Simulation summary

Calculations on tetragonal CrSiSe2F (space group P4/mmm) with r2SCAN yield a 400–700 nm absorption cross section per volume of a sphere in water in the small-particle limit of 27 μm²/μm³ and a 700–1350 nm absorption cross section per volume of a sphere in water in the small-particle limit of 13 μm²/μm³.
Calculations on ScPtZn2 (space group Fm-3m) with r2SCAN yield a cell volume per atom of 15 A^3/atom.
With r2SCAN, we obtain for orthorhombic TiNb2Si6 (space group C222) a distance between nearest silicon atoms of 2.54 angstrom, a NN Ti–Si separation of 2.58 angstrom and a NN Nb–Si separation of 2.61 angstrom.
Calculations on trigonal RbKZn2As2 (space group P-3m1) with r2SCAN+rVV10 yield an energy separation between the two highest valence bands of 0.00 eV.
Calculations on tetragonal Sr2CuTe2F2 (space group P-4m2) with r2SCAN yield a L* of 40, an a* of -5, a b* of -5 and a C* (CIELAB color) of 7.
With r2SCAN, we obtain for orthorhombic Mg3IrGa (space group Pmmn) a number of 5d electrons per iridium atom in filled states of 8.6, a normalized first moment of the occupied Ir 5d projected density of states about E_F of -2.59 eV, a number of 4s electrons per gallium atom in filled states of 1.5, a normalized first moment of the occupied Ga 4s projected density of states about E_F of -6.95 eV, a number of 4p electrons per gallium atom in filled states of 3.4 and a normalized first moment of the occupied Ga 4p projected density of states about E_F of -2.77 eV.
Calculations on hexagonal Sc6IrSb2 (space group P-62m) with r2SCAN yield a wavelength at the reflectance minimum of 510 nm and a R at the reflectance dip of 34 %.
Calculations on orthorhombic La2HfO5 (space group Pnma) with r2SCAN yield a single-crystal elastic constant C11 of 193 GPa, a single-crystal elastic constant C12 of 109 GPa, a single-crystal elastic constant C13 of 95.9 GPa, a single-crystal elastic constant C22 of 271 GPa, a single-crystal elastic constant C23 of 125 GPa and a single-crystal elastic constant C33 of 221 GPa.
With r2SCAN, we obtain for monoclinic NaAg2GaF6 (space group P21/c) a number of 2p electrons per fluorine atom in filled states of 5.6 and a centroid of the occupied F 2p PDOS (E_VBM = 0) of -3.57 eV.
Calculations on Ba2CaSn2Sb4 (space group C2/m) with r2SCAN+rVV10 yield an electronic density of states at the Fermi level N(E_F) of 0.30 per eV per atom.
With r2SCAN, we obtain for cubic WPd12 (space group Im-3) a cell volume per atom of 16 A^3/atom.
Calculations on Ba3CuGa4 (space group Pmmn) with r2SCAN yield a reflectance at 450 nm of 48 %, a reflectance at 550 nm of 50 %, a reflectance at 633 nm of 51 % and a reflectance at 650 nm of 51 %.